[HSE06+SOC] lithium monophosphide (LiP) in P21/c: intrinsic Seebeck coefficient at 900 K = 130 μV/K
[HSE06+SOC] Zr2TeS3 in C2/m: intrinsic Seebeck coefficient along the second most conductive axis at room temperature = 46 μV/K, intrinsic Seebeck coefficient along the second most conductive axis at 600 K = -3 μV/K
[HSE06+SOC] zirconium diarsenide (ZrAs2) in Pnma: Seebeck coefficient along c at zero doping and T = 900 K = -10 μV/K
[r2SCAN+SOC] Al3BC in P63/mmc (remark: The undoped crystal's own electrons and holes change the coefficient by 10 μV/K or more up to 10¹⁸ per cm³ at 600 K and up to 10¹⁹ at 900 K, and the second set's often at heavier doping and lower temperature too. Those values hang on the gap, and on giving electrons and holes the same relaxation time. r2SCAN usually makes a gap too narrow. HSE06 gives these bands a gap of 0.99 eV): undoped thermopower at room temperature with ∇T along a = -346 μV/K, Seebeck coefficient along c at zero doping and T = 300 K = -1019 μV/K